monoclinic C10H18N2O8Zn [P21/c, No. 14]
functional: HSE06
calculated band gap: 4.6 eV

monoclinic PtY4Te2S [P2/m, No. 10]
functional: r²SCAN+rVV10
reflectivity at 450 nm: 28 %
reflectivity at 550 nm: 25 %
reflectivity at 633 nm: 26 %
reflectivity at 650 nm: 27 %